When a Ga atom (neighbours O at 1.86, 1.91, 1.91 and 1.92 Å; nearest metal Ga at 2.82 Å; 1.78 Å from the defect) at an O vacancy holding one H (charge 0; as H on metal; the missing O was bonded to 3 Ga; nearest metals Ga at 1.4 Å, Ga at 1.8 Å, Ga at 2.6 Å, Ga at 3.4 Å and Ga at 3.5 Å) in amorphous Ga2O3 is calculated with LAK on r²SCAN geometries (remark: not checked against measurements; a learned potential made the glass; the isotropic part lacks core polarization; this form is never the stable one in HSE06), the isotropic ⁶⁹Ga hyperfine coupling is 314 MHz, the principal ⁶⁹Ga hyperfine value (smallest in size) is 282 MHz, the principal ⁶⁹Ga hyperfine value (middle in size) is 287 MHz and the principal ⁶⁹Ga hyperfine value (largest in size) is 374 MHz.
When a Ga atom (neighbours O at 1.91, 1.95, 2.03 and 2.16 Å; nearest metal Ga at 2.86 Å; 2.02 Å from the defect) with the most spin in its sphere at an O vacancy (charge +1; the missing O was bonded to 2 Ga and 2 Zn; nearest metals Ga at 2.0 Å, Ga at 2.1 Å, Zn at 2.5 Å, Zn at 2.7 Å and Ga at 3.1 Å) in amorphous Ga-Zn-O with Ga:Zn = 5:1 is calculated with r2SCAN (remark: not checked against measurements; a learned potential made the glass; this method's Ga and In couplings were 30 to 70% too small in two measured radicals; the isotropic part lacks core polarization; this form is never the stable one in HSE06), the isotropic ⁶⁹Ga hyperfine coupling is 3895 MHz, the principal ⁶⁹Ga hyperfine value (smallest in size) is 3845 MHz, the principal ⁶⁹Ga hyperfine value (middle in size) is 3851 MHz and the principal ⁶⁹Ga hyperfine value (largest in size) is 3989 MHz.
When a Ga atom (neighbours O at 1.85, 1.86, 1.88 and 1.91 Å; nearest metal Ga at 3.00 Å; 4.52 Å from the defect) at an O vacancy (charge +1; the missing O was bonded to 2 Ga and 1 Zn; nearest metals Ga at 1.6 Å, Ga at 1.8 Å, Zn at 2.0 Å, Zn at 3.1 Å and Ga at 3.7 Å) in InGaZnO4 (amorphous, low density, 5.24 g/cm³) is calculated with HSE06 on r²SCAN geometries (remark: not checked against measurements; a learned potential made the glass; this method's Ga and In couplings were 30 to 70% too small in two measured radicals; the isotropic part lacks core polarization; this form is never the stable one in HSE06), the isotropic ⁶⁹Ga hyperfine coupling is 48.9 MHz, the principal ⁶⁹Ga hyperfine value (smallest in size) is 44.9 MHz, the principal ⁶⁹Ga hyperfine value (middle in size) is 45.3 MHz and the principal ⁶⁹Ga hyperfine value (largest in size) is 56.4 MHz.
We ran HSE06 on r²SCAN geometries on a Ga atom (neighbours O at 1.83, 1.83, 1.88 and 1.98 Å; nearest metal Ga at 2.81 Å; 2.06 Å from the defect) at an O vacancy (charge +1; the missing O was bonded to 1 In and 2 Ga; nearest metals Ga at 2.1 Å, In at 2.1 Å, Ga at 2.6 Å, Ga at 2.9 Å and Ga at 3.4 Å) in amorphous In-Ga-O with In:Ga = 1:5 (remark: not checked against measurements; a learned potential made the glass; it may ionize in a larger cell; this method's Ga and In couplings were 30 to 70% too small in two measured radicals; the isotropic part lacks core polarization; this form is never the stable one in HSE06) and found that its isotropic ⁶⁹Ga hyperfine coupling is 405 MHz, its principal ⁶⁹Ga hyperfine value (smallest in size) is 393 MHz, its principal ⁶⁹Ga hyperfine value (middle in size) is 395 MHz and its principal ⁶⁹Ga hyperfine value (largest in size) is 428 MHz.
When a Ga atom (neighbours O at 1.82, 1.92 and 1.92 Å; nearest metal Zn at 3.06 Å; 1.77 Å from the defect) with the most spin in its sphere at an O vacancy (charge +1; the missing O was bonded to 2 Ga and 1 Zn; nearest metals Ga at 1.8 Å, Zn at 2.2 Å, Ga at 2.9 Å, Zn at 2.9 Å and Ga at 3.2 Å) in amorphous Ga-Zn-O with Ga:Zn = 1:1 is calculated with HSE06 on r²SCAN geometries (remark: not checked against measurements; a learned potential made the glass; this method's Ga and In couplings were 30 to 70% too small in two measured radicals; the isotropic part lacks core polarization; this form is never the stable one in HSE06), the isotropic ⁶⁹Ga hyperfine coupling is 2754 MHz, the principal ⁶⁹Ga hyperfine value (smallest in size) is 2675 MHz, the principal ⁶⁹Ga hyperfine value (middle in size) is 2675 MHz and the principal ⁶⁹Ga hyperfine value (largest in size) is 2912 MHz.
When a Ga atom (neighbours O at 1.85, 1.86 and 1.87 Å; nearest metal Zn at 2.74 Å; 2.48 Å from the defect) with the most spin in its sphere at an O vacancy holding one H (charge 0; as H on metal; the missing O was bonded to 3 Ga; nearest metals Ga at 1.9 Å, Ga at 1.9 Å, Ga at 2.5 Å, Ga at 3.3 Å and Ga at 3.3 Å) in amorphous In-Ga-Zn oxide (In:Ga:Zn = 1:3:2) is calculated with LAK on r²SCAN geometries (remark: not checked against measurements; a learned potential made the glass; the isotropic part lacks core polarization; this form is never the stable one in HSE06), the isotropic ⁶⁹Ga hyperfine coupling is 1759 MHz, the principal ⁶⁹Ga hyperfine value (smallest in size) is 1687 MHz, the principal ⁶⁹Ga hyperfine value (middle in size) is 1691 MHz and the principal ⁶⁹Ga hyperfine value (largest in size) is 1899 MHz.